Simulation summary

We ran r²SCAN on monoclinic Au6Ag2Zn3 (space group C2/m) and found that its electronic density of states near the Fermi level (within about 0.4 eV) is 0.241 states/eV per atom.
When the (110) surface of Zn3S2Se (space group Cmc21) (11.3 Å film) is calculated with vdW-DF2, the theoretical minimum vertical band gap is 2.037 eV.
When La substituting for Sc (next to 8 Al) in Sc4AgAl3 (space group Pmmm) (1 in 16) is calculated with GGA-PBEsol, the ΔE_sub is 0.8 eV.
When the (010) surface of V3C2 (space group Cmcm) (9.3 Å film) is calculated with r²SCAN+rVV10, the surface energy γ is 4.3 J m⁻².
We ran PBEsol+SOC on Mn3Fe5 (space group Pmm2) and found that its net spin moment is 0.0 μ_B/atom.
When cobalt on the lithium site (CoLi) (site 2 of 5) in triclinic Li4WO5 (space group P-1) (1 in 16) is calculated with HSE, the theoretical energy separation between the highest filled and lowest empty states is 1.679 eV, the net μ_spin per cell is 2 Bohr magnetons and the largest on-site spin moment is 2.194 Bohr magnetons.
We ran GGA-PBEsol on a neutral rubidium monovacancy (VRb) in monoclinic CsRbAuP (space group P2_1/m) (32-atom cell) (remark: doubtful: the moment doesn't fit the electron count, so bands are partly filled on this k-mesh) and found that its net μ_spin per cell is 0.750 Bohr magnetons and its largest on-site spin moment is 0.061 Bohr magnetons.
We ran r²SCAN+rVV10 on a neutral selenium monovacancy (VSe) (site 2 of 2) in trigonal Pt3S2Se2Te2 (space group P3m1) (36-atom cell, from the pure elements) and found that its formation enthalpy is 2.1 eV.
When the (10-10) surface of W5Mo3 (space group R32) (4.1 Å film) is calculated with HISS (remark: doubtful: it includes the strain energy of another functional's geometry), the surface energy γ is 3.8 J m⁻².
We ran HSE on monoclinic Ga3Al5P5As3 (space group Cm) and found that its theoretical largest energy gap near the Fermi level is 2.095 eV and its theoretical energy separation between the highest filled and lowest empty states is 2.095 eV.
We ran SCAN on a neutral tellurium antisite on the zinc site (TeZn) (next to 2 S, 1 Se and 1 Te) in triclinic Zn5SSe3Te (space group P1) (30-atom cell) and found that its theoretical largest energy gap near the Fermi level is 0.734 eV and its theoretical energy separation between the highest filled and lowest empty states is 0.734 eV.
When tungsten on the silicon site (WSi) (site 3 of 7) in 21R-SiC (3.57% W) is calculated with r²SCAN, the unit-cell edge length a is 3.089 Å, the lattice constant c is 53.15 Å, the ⟨d⟩ from the doped site to its 4 NNs is 2.002 Å and the atomic volume change ΔΩ/Ω0 is 1.206 %.